Simulation summary

formula  case  method  remark  ¹⁷⁷Hf isotropic hyperfine parameter a_iso [MHz]  ¹⁷⁷Hf anisotropic hyperfine parameter b (A∥ = a + 2b) [MHz]
m-HfO₂  Fe interstitial, charge +3, spin 3/2, about Ci symmetry, nucleus: Hf with 7 O at 2.04 to 2.29 Å, 3.8 Å from the atom with the most spin, mean of 2 alike  PBEsol on HSE06 geometries  hardly checked against measurements for such a metal; the isotropic part lacks core polarization  1.45  0.24